Computed values

Formula	Space group	Functional	Shear modulus μ [GPa]	Tensile modulus [GPa]
MnTiN	P4/nmm, tetragonal	DFT (r2SCAN)	103	251